Calculated properties

## Nb3Mo13 (Amm2), -0.8% biaxial strain in the (001) plane
r²SCAN results
volume: 15.9 Å³/atom

## Hf4Pt4BiSb3 (Fmm2)
HSE06+D3(BJ) results
volume: 21.7 Å³/atom

## ZnN6 (C2), +1.6% biaxial strain in the (010) plane
GGA-PBEsol results
volume: 14.3 Å³/atom

## Na2ScAsSe2S2 (P2/m)
HSE results
volume: 21.6 Å³/atom

## RuIn3 (P42/mnm)
r²SCAN results
volume: 22.6 Å³/atom

## TiMo4Co (C2/m), on the lattice of TiMo4Al
r²SCAN results
mean distance to the nearest neighbour: 2.677 Å
mean distance from the Co site to its 14 nearest neighbours: 2.900 Å

## MgGeN2 (Cm)
TASK results
remark: doubtful
hole mass (harmonic mean over directions): 1.460 m_e

## TaCo (Pnma)
LDA (VWN) results
density of states within about 0.2 eV of the Fermi level: 0.671 states/eV per atom

## Sc4InSeS2 (P2/m)
WC results
density of states within about 0.2 eV of the Fermi level: 0.497 states/eV per atom

## TlMnF6 (R-3)
r²SCAN results
remark: without LO-TO splitting
top optical phonon: 536 cm-1

## Y4GeBiSe2 (Imma), Imma order with 62% unlike pairs
PET-OMAD-S (machine-learned potential) results
shear modulus (Hill average): 38.53 GPa
Young's modulus (Hill average): 97.48 GPa
highest zone-centre vibration of the computed cell: 218.5 cm⁻¹
energy relative to the P2/m order: 19.18 meV/atom
Poisson's ratio (Hill average): 0.265
longitudinal speed of sound in a polycrystal: 4.316 km/s

## ordered Si0.5Sn0.5 (F-43m)
WC results
theoretical band gap: 0.42 eV

## Ta2Au9Ni (P4/mmm)
r²SCAN results
energy of formation: 0.22 eV/atom

## Hg2Zn2STe3 (R3m)
Stillinger-Weber (force field) results
shear modulus (Hill average): 16.44 GPa
Young's modulus (Hill average): 44.61 GPa
elastic constant C11: 69.60 GPa
elastic constant C12: 40.55 GPa
elastic constant C13: 40.53 GPa
elastic constant C33: 88.01 GPa

## AsVO4 (I41/a)
r²SCAN results
volume: 10.7 Å³/atom

## Ti3GaC (Pm-3m), -1.5% biaxial strain in the (001) plane
HSE results
density of states within about 0.2 eV of the Fermi level: 0.436 states/eV per atom
energy relative to the unstrained cell: 8.419 meV/atom
mean in-plane stress, positive in tension: -6.582 GPa